{"compound": "Cr₃SnGe₂", "space_group": "No. 191", "method": "SevenNet-l3i5 (machine-learned potential)", "bulk modulus K [GPa]": 143}
{"compound": "PtPdSi₄", "space_group": "No. 123", "method": "PET-OMAD-S (machine-learned potential)", "bulk modulus K [GPa]": 140}
{"compound": "HfSn₃SSe₇", "space_group": "No. 156", "method": "HSE06+D3(BJ)", "bulk modulus K [GPa]": 41}
{"compound": "MgTaRuIr", "space_group": "F-43m", "method": "r2SCAN", "bulk modulus K [GPa]": 234}
{"compound": "Ni₂AuSn", "space_group": "No. 63", "method": "PBEsol", "bulk modulus K [GPa]": 171}
{"compound": "LiAlC", "space_group": "No. 216", "method": "PET-OMat-S (machine-learned potential)", "bulk modulus K [GPa]": 123}
{"compound": "SrZrP2O8", "space_group": "P-3", "method": "PBEsol", "bulk modulus K [GPa]": 70}
{"compound": "ordered Fe₃Sn₀.₅Si₀.₅", "space_group": "No. 123", "method": "PBEsol", "bulk modulus K [GPa]": 203}
{"compound": "ordered IrBiSe₀.₇₅S₀.₂₅", "space_group": "No. 146", "method": "PET-MAD-S 1.6 (machine-learned potential)", "bulk modulus K [GPa]": 126}
{"compound": "Li₉BiSb₂", "space_group": "No. 71", "method": "PET-OMAD-S (machine-learned potential)", "bulk modulus K [GPa]": 31}
{"compound": "CrAlGa₃", "space_group": "No. 166", "method": "SevenNet-0 (machine-learned potential)", "bulk modulus K [GPa]": 104}
{"compound": "NaGaGe", "space_group": "No. 194", "method": "SevenNet-0+D3(BJ) (machine-learned potential)", "remark": "doubtful: it relaxed to a cell whose proportions differ from the given one's by over 8%", "bulk modulus K [GPa]": 34}
{"compound": "PbMg2SeTe2", "space_group": "Cm", "method": "MACE-MPA-0 (machine-learned potential)", "bulk modulus K [GPa]": 31}
{"compound": "aluminum arsenide (AlAs)", "system": "under 3 GPa pressure", "method": "PBEsol", "bulk modulus K [GPa]": 85, "measured": "AlAs (zincblende, F-43m) at ambient pressure: bulk modulus = 74 GPa"}
{"compound": "Sc₄CuAg₃", "space_group": "No. 229", "method": "PBEsol", "bulk modulus K [GPa]": 93}
{"compound": "RbTaN₂", "space_group": "No. 166", "method": "SevenNet-0 (machine-learned potential)", "bulk modulus K [GPa]": 139}
{"compound": "Hf₃ZrN", "space_group": "No. 221", "method": "r2SCAN", "bulk modulus K [GPa]": 150}
{"compound": "YScIn₂N₄", "space_group": "No. 123", "method": "HSE06", "bulk modulus K [GPa]": 187}
{"compound": "TaZn₃", "space_group": "No. 187", "method": "MACE-MPA-0 (machine-learned potential)", "bulk modulus K [GPa]": 95}
{"compound": "CoPt3Si8", "space_group": "Pm-3m", "method": "PET-OMAD-S (machine-learned potential)", "bulk modulus K [GPa]": 160}
{"compound": "ordered HgSe₀.₅S₀.₂₅Te₀.₂₅", "space_group": "No. 6", "method": "PBEsol", "bulk modulus K [GPa]": 49}
{"compound": "Lu₃LiAl₂", "space_group": "No. 123", "method": "PBEsol", "bulk modulus K [GPa]": 52}
{"compound": "Zr₄Pt₂CN", "space_group": "No. 164", "method": "HSE06", "bulk modulus K [GPa]": 185}
{"compound": "CoNi₂IrAl₄", "space_group": "No. 47", "method": "PBEsol", "bulk modulus K [GPa]": 195}